First-principles data

DFT (r2SCAN) predicts that La3Sb [No. 223] has a volume per atom of 33.0 Å³ per atom.

DFT (r2SCAN) gives K2Mg(SeO3)2 [No. 166] a volume per atom of 14.8 Å³ per atom.

DFT (r2SCAN) gives Ti4C3O [No. 221] a volume per atom of 10.0 Å³ per atom.

DFT (PBEsol) gives NaB2P2 [No. 25] a volume per atom of 17.0 Å³ per atom.